First-principles data

PBEsol predicts that the Ni-Cd compound Ni$_7$Cd in #225 has an elastic stiffness constant C$_{44}$ of 125.9 GPa, a largest single-site spin moment (m$_{max}$) of 0.493 μ_B, a polycrystalline Poisson's ratio ν (Hill average) of 0.309, a polycrystalline longitudinal sound velocity of 5.755 km/s, a polycrystalline transverse sound velocity of 3.023 km/s and a Debye temperature (elastic) of 447.5 K.